Within vdW-DF2, TiTaWAg (P4mm) is found to have a N(E) within ~0.2 eV of E_F of 1.113 states/eV per atom, a Fermi-surface average of v_F of 3.011 10⁵ m/s, a direction-averaged Drude plasma frequency of 4.290 eV, an ab-plane unscreened plasma frequency of 4.003 eV, a free-carrier plasma energy in the c direction of 4.811 eV and a direction-averaged ρλ of 9.476 10⁻¹⁶ Ω m². orthorhombic RbCN (Pmmn) was studied in GGA-PBEsol, where its bulk modulus K equals 15 GPa. tetragonal NiCoBaSb2 (I-4m2) was studied in rev-vdW-DF2+SOC, where its calculated E_g equals 0.0 eV. AgCuCdPbSe4 (I-4) was studied in PET-OMat-S (machine-learned potential), where its bulk modulus K equals 45 GPa.